DFT results

L21 Ru₂CrSn, neutral Cr vacancy, chromium-rich environment by DFT (r2SCAN) (remark: ends as Ru on Cr's site beside a vacancy of Ru) -> defect formation enthalpy ΔH_f 2.4 eV
BaAg₂ (space group #191), neutral Ag vacancy, silver-rich environment by DFT (r2SCAN) -> defect formation enthalpy ΔH_f 0.7 eV